Simulation summary

r2SCAN on HSE06 geometries predicts that the (La_Zr + Si_Zr) complex in monoclinic zirconium oxide (charge 0, spin 1/2, about C1 symmetry, nucleus: Zr with 7 O at 2.06 to 2.28 Å, 2.19 Å from the atom with the most spin) (remark: a lower, rearranged state exists; the isotropic part is numerically unsure by about 3 MHz; the isotropic part lacks core polarization; in a test radical the isotropic part was over 25% off the all-electron value) has an isotropic hyperfine parameter a for zirconium-91 of 6.86 MHz.